Calculated properties

Compound; Symmetry; Case; Theory; Remark; Result
alpha-quartz SiO2; P3221; interstitial K, charge 0, spin 1/2, about C1 symmetry, nucleus: Si with 4 O at 1.68 to 1.75 Å, with the most spin; r2SCAN on HSE06 geometries; "this charge is never the stable one; the isotropic part lacks core polarization"; "isotropic HFCC of ²⁹Si -1150 MHz; ²⁹Si anisotropic hyperfine parameter b (with A∥ = a + 2b) -42.9 MHz"
gas-phase protolysis Ti(N(CH3)2)4 + CH3CH(CH3)OH → Ti(CH3CH(CH3)O)(N(CH3)2)3 + HN(CH3)2; -; -; ωB97M-V//ωB97X-D3(BJ); this method missed its lab check on transition metals' reaction enthalpies; "298 K reaction enthalpy -67.0 kJ mol⁻¹; ΔG_rxn (100 °C, 1 bar) -67.3 kJ mol⁻¹; ΔG_rxn (200 °C, 1 bar) -66.9 kJ mol⁻¹; ΔG_rxn (300 °C, 1 bar) -66.4 kJ mol⁻¹; ΔG_rxn (400 °C, 1 bar) -65.7 kJ mol⁻¹"
MoSi2; I4/mmm; free-standing 1.19 nm thick (101) film, 12 atomic layers, both faces Si-terminated and cut 0.99 Å above the next Mo layer, with 7.4 F atoms/nm² adsorbed in an ordered layer on the top face, 300 K, current along [010], by projection on atomic spheres; r2SCAN meta-GGA; -; "G_ads/G_total (ballistic, adsorbed F) 0.3 %; layer-resolved ballistic conductance fraction (layer 1 from the top, Si plane) 0.5 %; layer-resolved ballistic conductance fraction (layer 2 from the top, Mo plane) 6.6 %; layer-resolved ballistic conductance fraction (layer 3 from the top, Si plane) 0.4 %; layer-resolved ballistic conductance fraction (layer 4 from the top, Si plane) 0.5 %; layer-resolved ballistic conductance fraction (layer 5 from the top, Mo plane) 8.3 %"
In-Ga-Zn oxide (amorphous, 10:1:1 metal atomic ratio); -; O atom (bonded to 1 In and 2 Ga at 1.87 to 2.07 Å), melt-quench model no. 6, without defects; LAK on r2SCAN geometries; "such values missed their lab check; a learned potential made the glass"; oxygen-17 quadrupolar coupling C_Q 5.37 MHz